Computed values

GGA-PBEsol predicts that WNbO4(010) surface (Cmmm, #65) (10.6 Å film) has a mean nearest-neighbor separation of 1.959 angstrom, a slab thickness between the outermost nuclei of 9.928 angstrom and a minimum interatomic distance of 1.886 angstrom. GGA-PBEsol predicts that RhCuAl4(100) surface (I422, #97) (6.0 Å film) has a mean nearest-neighbor separation of 2.462 angstrom, a slab thickness between the outermost nuclei of 4.712 angstrom and a minimum interatomic distance of 2.437 angstrom. GGA-PBE gives Cu3Au-type PtCu3(111) surface (4.3 Å film) a mean nearest-neighbor separation of 2.570 angstrom, a slab thickness between the outermost nuclei of 2.185 angstrom and a minimum interatomic distance of 2.562 angstrom. GGA-PBE predicts that ordered Ge0.5Si0.5O2(001) surface (P21/c, #14) (4.7 Å film) has a mean nearest-neighbor separation of 1.739 angstrom, a slab thickness between the outermost nuclei of 3.888 angstrom and a minimum interatomic distance of 1.682 angstrom. r²SCAN gives the (100) surface of tetragonal ZrOS (P4/nmm) (10.7 Å film) a mean nearest-neighbor separation of 2.308 angstrom, a slab thickness between the outermost nuclei of 10.34 angstrom and a minimum interatomic distance of 2.010 angstrom. r²SCAN predicts that B19 WIr(100) surface (Pmma, #51) (8.9 Å film) has a mean nearest-neighbor separation of 2.632 angstrom, a slab thickness between the outermost nuclei of 6.629 angstrom and a minimum interatomic distance of 2.623 angstrom. GGA-PBE predicts that CsCl-type FeRh(110) surface (8.5 Å film) has a mean nearest-neighbor separation of 2.560 angstrom, a slab thickness between the outermost nuclei of 6.475 angstrom and a minimum interatomic distance of 2.513 angstrom. GGA-PBEsol predicts that In3P2Sb(11-20) surface (P3m1, #156) (6.5 Å film) has a mean nearest-neighbor separation of 2.583 angstrom, a slab thickness between the outermost nuclei of 5.268 angstrom and a minimum interatomic distance of 2.514 angstrom. GGA-PBE gives wurtzite GaP(11-20) surface (P63mc, #186) (9.7 Å film) a mean nearest-neighbor separation of 2.354 angstrom, a slab thickness between the outermost nuclei of 8.105 angstrom and a minimum interatomic distance of 2.315 angstrom. rev-vdW-DF2 predicts that a sheet of SnAsSe3 (R-3) (2 layers) has a mean nearest-neighbor separation of 2.505 angstrom, a height difference Δz between the highest and lowest atoms of 10.48 angstrom and a mean interlayer d-spacing of 6.851 angstrom. LDA gives a 2D sheet of Sb2TeS2 a mean nearest-neighbor separation of 2.657 angstrom, a height difference Δz between the highest and lowest atoms of 5.622 angstrom, a lattice parameter a of 3.925 angstrom, a b of 10.28 angstrom, a Te–neighbour distance averaged over the 3 closest atoms of 3.018 angstrom and a S–neighbour distance averaged over the 3 closest atoms of 2.640 angstrom. GGA-PBEsol predicts that GaBP2(11-20) surface (P3m1, #156) (3.5 Å film) has a mean nearest-neighbor separation of 1.972 angstrom, a slab thickness between the outermost nuclei of 2.440 angstrom and a minimum interatomic distance of 1.862 angstrom.